Computed values

LDA run on (110)-oriented tetragonal molybdenum monoboride surface, 4.4-Å-thick slab finished: DOS within ~0.4 eV of EF = 0.521 states/eV per atom
HSE06@PBE run on (112̄0)-oriented ordered Cd₀.₅Hg₀.₅S surface in R3m, #160, 8.3-Å-thick slab finished: electron affinity = 4.38 eV
PBE run on (010)-oriented TaW surface in Cmmm, #65, 11.6-Å-thick slab finished: work function φ = 4.77 eV
PBEsol run on Fe₇Co in Im3̄m, #229, V_Co (q = 0), supercell size: 32 atoms finished: mean radial shift ⟨Δr⟩ of the defect's first neighbours (negative if inward) = -0.064 Å, max. displacement of host atoms = 0.064 Å